unsupported 6-cation-layer (101) slab cleaved from ferroelectric o-ZrO2 (Pca21), polarization along c, 1 F⁻ adsorbed on the positive surface and 1 O replaced by F on the negative surface per 37 Å² cell by r²SCAN+rVV10 (remark: not checked against measurements) => surface energy (mean of both faces, relative to the crystal and free HF and H2O at 0 K) 1.22 J/m², energy relative to the bulk monoclinic (P21/c) phase and free HF and H2O at 0 K 504.3 meV per cation, energy of the crystal that it was cut from relative to the bulk monoclinic (P21/c) phase 34.8 meV per cation, energy change from the bare film (per pair of charges put on the faces, taking up HF and giving off H2O, negative if favorable) -3.872 eV, vacuum level at the polarization's positive face minus that at its negative face -0.77 eV, change in ionisation energy from the bare film (from the bulk band edge, mean of both faces) 0.76 eV
wurtzite ZnO with Na on 4.17% of the cation sites and Sc on 4.17% of the cation sites, stress-free, one quasi-random Zn44Na2Sc2O48 cell by PBEsol (remark: not checked against measurements) => lattice constant a 3.254 Å, lattice constant c 5.219 Å
the aqueous cleavage of the Si-C bond of Si(OH)3-CH2SiH3 (a cluster model of SiC or SiCO) by F⁻, no further explicit waters, etchant at 1 mol/L, associative path by B3LYP-D4/C-PCM (remark: this method missed its lab check; B3LYP-D4 and ωB97M-V disagree, so the saddle may be misplaced; with so few waters the separated reactants lie too high, so the etchant seems too reactive) => Gibbs energy rise at 25 °C (between the two points that set ωB97M-V's barrier) 122.5 kJ/mol
cubic C (Fd-3m), recoil event initiated on the carbon sublattice, [-1 -0.48 0.9] recoil in a 184-atom cell at 0 K, 4-fold C coordination, launched 16° from the vector to a bonded neighbour, initial line of flight passing 0.4 Å from the C atom 1.5 Å ahead by r²SCAN molecular dynamics => greatest kinetic energy of any other atom (after a recoil of 51.4 eV) 24.3 eV, greatest kinetic energy of any other atom (after a recoil of 56.3 eV) 26.8 eV, greatest kinetic energy of any other atom (after a recoil of 61.6 eV) 29.3 eV
ionizing electron–FeF2(CO)2 collision in the gas phase that yields the FeF2(CO) cation, a neutral CO fragment and 2 free electrons by ωB97M-V//ωB97X-D3(BJ) (remark: not checked against measurements) => thermochemical threshold energy at 0 K 10.41 eV
amorphous InGaZnO4, Zn atom (bonded to 4 O; 3.35 Å from the defect) at interstitial H (charge -1; as H on metal; nearest metals Zn at 1.7 Å, In at 2.1 Å, Zn at 2.9 Å, Ga at 3.0 Å and In at 3.2 Å) by LAK on r²SCAN geometries (remark: such values missed their lab check; a learned potential made the glass; usually not the lowest form at this charge; includes a lasting rearrangement of the glass) => quadrupole coupling C_Q of ⁶⁷Zn 21.1 MHz
1st TS of Y-O scission in Y2O3 wet etching (etchant HCl, water solvent, cluster model YCl2(H2O)-OY(OH)2(H2O)), 3 further explicit waters, etchant at 1 mol/L, its parts already together, a path on which the metal first binds the new group; at this point: Y-Cl forms by ωB97M-V/SMD//B3LYP-D4 => Y-O Wiberg bond order (bond to the leaving group) 0.44, intrinsic atomic orbital charge on the central Y 1.23 e, intrinsic atomic orbital charge on the leaving O -0.82 e, Y-Cl Wiberg bond order (forming bond) 0.14
CH3C(N)NC(CH2)CH2O on Cu(111) by optB88-vdW//rev-vdW-DF2 (remark: the same calculation in rev-vdW-DF2 missed its lab check) => formation energy (against CH4(g), H2O(g), NH3(g) and H2(g)) 6.69 eV
β-Si3N4(0001) surface with 6.0 NH2/nm² and 6.0 NH/nm², reaction N-H* + SiMe3Cl → N-SiMe3* + HCl (first ligand exchange), A = 1.50 nm² per surface cell by transition-state theory on ωB97M-V//r²SCAN+rVV10 with a CCSD(T) cluster correction (remark: r2SCAN+rVV10 missed its lab check on barriers) => log10 of the rate of crossing the barrier in s⁻¹ (from the gas at 1 Torr, per free site, 100 °C) -8.4, log10 of the rate of crossing the barrier in s⁻¹ (from the gas at 1 Torr, per free site, 200 °C) -6.7, log10 of the rate of crossing the barrier in s⁻¹ (from the gas at 1 Torr, per free site, 300 °C) -5.7, log10 of the rate of crossing the barrier in s⁻¹ (from the gas at 1 Torr, per free site, 400 °C) -4.9, log10 of the rate constant of crossing the barrier in s⁻¹ (from the adsorbed state, 100 °C) -2.2, log10 of the rate constant of crossing the barrier in s⁻¹ (from the adsorbed state, 200 °C) 0.6
a 6-atom Mo cluster on TiN(111), with a full layer of F in the places of the next N, lowest form found, unreacted with the surface by r²SCAN+rVV10 (remark: this method missed its lab check; rests on an intact structure that is metastable against reacting with the surface; an idealized termination) => binding energy per atom against isolated adatoms (positive if bound) 2.67 eV, energy to detach one atom as an isolated adatom 4.17 eV, energy per atom relative to the bulk metal 3.12 eV, binding energy per atom against free atoms (positive if bound) 2.87 eV, energy to split into adsorbed clusters of 3 and 3 atoms 6.29 eV
polar orthorhombic (Pca21) ZrO2 with Ge on 6.25% of the cation sites, (001) film at +1% biaxial strain, one quasi-random Zr30Ge2O64 cell, uniform polarization reversal with oxygen crossing the cation planes, through Pbcm by LDA (remark: the same calculation in r2SCAN+rVV10 missed its lab check; real films switch at far lower fields) => intrinsic coercive field from the path's steepest slope (forward) 17.3 MV/cm, intrinsic coercive field from the path's steepest slope (backward) 17.4 MV/cm
layered hexagonal (held flat) GaN with Zn on 12.5% of the cation sites and Mo on 4.17% of the cation sites, stress-free, one quasi-random Ga40Zn6Mo2N48 cell by r2SCAN (remark: not checked against measurements) => energy relative to the wurtzite phase 371.9 meV per formula unit